DFT results

Within hybrid DFT (HSE06), Al_Sn in cassiterite (SnO2) (charge 0, spin 1/2, about C2v symmetry, nucleus: Sn with 6 O at 2.03 to 2.21 Å, 2.21 Å from the atom with the most spin, mean of 2 alike) (remark: the isotropic part lacks core polarization) is found to have an isotropic ¹¹⁹Sn hyperfine coupling a of 112 MHz and an axial ¹¹⁹Sn hyperfine coupling b (A∥ = a + 2b) of 6.43 MHz.